DFT results

tetragonal Rb2LiBiCl6 (space group P4/mmm, #123) | revPBE (remark: doubtful: it includes the strain energy of another functional's geometry) | formation energy per atom -1.5 eV per atom
rhombohedral Zr4WC5 (space group R-3m, #166) | DFT (PBE) | formation energy per atom -0.7 eV per atom
tetragonal Pb3Hf3Al2C2 (space group P-4m2, #115) | DFT (r2SCAN) (remark: doubtful: it includes the strain energy of another functional's geometry) | formation energy per atom 0.3 eV per atom
orthorhombic VGeGa (space group Fdd2, #43) | SevenNet-l3i5 (machine-learned potential) | formation energy per atom -0.2 eV per atom
SrPd2Ga2 (space group I4/mmm) | MACE-MPA-0 (machine-learned potential) | formation energy per atom -0.7 eV per atom
monoclinic SnSi5Ge6 (space group C2, #5) | DFT (PBE) (remark: doubtful: it includes the strain energy of another functional's geometry) | formation energy per atom 0.1 eV per atom
orthorhombic PbTiO3 (lead titanium oxide) (space group Amm2, #38) | DFT (r2SCAN) (remark: doubtful: it includes the strain energy of another functional's geometry) | formation energy per atom -2.5 eV per atom; vs observed: PbTiO3 (macedonite, P4mm): formation enthalpy -1198.7 kJ/mol, or -2.4847 eV/atom (298.15 K)
orthorhombic Ta2NbN3 (space group Pmc21, #26) | DFT (PBEsol) (remark: doubtful: it includes the strain energy of another functional's geometry) | formation energy per atom -1.4 eV per atom
cubic Ca2AlBiO6 (space group Fm-3m, #225) | DFT (r2SCAN) | formation energy per atom -2.4 eV per atom
orthorhombic Mg3Cu2O5 (space group Immm, #71) | DFT (PBE) | formation energy per atom -1.7 eV per atom
TiO2-II (space group Pbcn) | DFT (PBE) | formation energy per atom -3.0 eV per atom; vs observed: TiO2 (phase not stated): formation enthalpy -3.246 eV/atom (298.15 K)
monoclinic HfTiBr8 (space group P2, #3) | PBE+D3(BJ) | formation energy per atom -1.5 eV per atom
cubic Ge3N4 (germanium(IV) nitride) (space group I-43d, #220) | DFT (PBEsol) (remark: doubtful) | formation energy per atom -0.1 eV per atom; vs observed: Ge3N4 (phase not stated): formation enthalpy -65.3 kJ/mol (298 K)
monoclinic LiGdMo2O8 (lithium gadolinium molybdate) (space group P2/c, #13) | PBE+U | formation energy per atom -2.6 eV per atom
cubic HfSiO4 (hafnium orthosilicate) (space group F-43m, #216) | DFT (PBE) | formation energy per atom -3.0 eV per atom; vs observed: HfSiO4 (hafnon (zircon structure), I41/amd): formation enthalpy -2050.6 kJ/mol, or -3.5422 eV/atom (298 K, drop solution calorimetry)
HfZrCN (space group P4/mmm) | DFT (PBE) | formation energy per atom -1.5 eV per atom
NbTe2 (niobium ditelluride), 2D sheet | DFT (PBE) (remark: doubtful: it includes the strain energy of another functional's geometry) | formation energy per atom -0.4 eV per atom
tetragonal Fe2Pt3Pd3 (space group P4mm, #99) | DFT (PBE) (remark: doubtful: it includes the strain energy of another functional's geometry) | formation energy per atom -0.1 eV per atom
trigonal Al4Se3S (space group P3m1, #156) | PBE+D3 | formation energy per atom -0.8 eV per atom
cubic Li6MnCl8 (space group Fm-3m, #225) | DFT (PBE) | formation energy per atom -1.7 eV per atom
orthorhombic Nb3V2N5 (space group Amm2, #38) | LAK (remark: doubtful: it includes the strain energy of another functional's geometry) | formation energy per atom -1.2 eV per atom
theta-Al2Cu (space group I4/mcm) | PET-MAD-S 1.6 (machine-learned potential) | formation energy per atom -0.2 eV per atom; vs observed: formation enthalpy -40.2 kJ/mol, or -0.139 eV/atom (θ)
orthorhombic W5Ta (space group Cmmm, #65) | MACE-MPA-0 (machine-learned potential) | formation energy per atom 0.0 eV per atom
orthorhombic Ni2GeSi (space group Pmn21, #31) | DFT (PBE) | formation energy per atom -0.4 eV per atom
Mg3PAs (space group Cmme) | DFT (r2SCAN) | formation energy per atom -0.6 eV per atom
trigonal Zr5S9Se (space group P3m1, #156) | MACE-MPA-0+D3(BJ) (machine-learned potential) | formation energy per atom -1.6 eV per atom
hexagonal W3MoS8 (space group P-6m2, #187) | PBE+D3(BJ) | formation energy per atom -1.0 eV per atom
Ba3Ru2SnO9 (space group Cmmm) | DFT (PBEsol) (remark: doubtful: it includes the strain energy of another functional's geometry) | formation energy per atom -2.0 eV per atom
C15b ZrCu5 | PET-OMat-S (machine-learned potential) | formation energy per atom -0.1 eV per atom
orthorhombic IrCoNiSi6 (space group Imm2, #44) | PET-OMat-S (machine-learned potential) | formation energy per atom -0.4 eV per atom
trigonal LiCaAlF6 (lithium calcium hexafluoroaluminate) (space group P312, #149) | PET-MAD-S 1.6 (machine-learned potential) | formation energy per atom -3.9 eV per atom
Sn3Te2 (space group P21/m) | RPBE (remark: doubtful: it includes the strain energy of another functional's geometry) | formation energy per atom -0.1 eV per atom